Calculated properties

- ThOTe (thorium oxytelluride) (P4/nmm): optB88-vdW energy of formation -2.8 eV/atom
- 3C-silicon carbide (F-43m): optB86b-vdW energy of formation -0.3 eV/atom; vs experimental value: formation enthalpy -0.332 eV/atom (3C)
- gupeiite (triiron silicide): BLYP energy of formation -0.1 eV/atom; vs experimental value: formation enthalpy -94.1 kJ/mol, or -0.244 eV/atom (298 K)
- spinel sodium molybdate: vdW-DF2 energy of formation -2.4 eV/atom; vs experimental value: formation enthalpy -368 kcal/mol (298 K)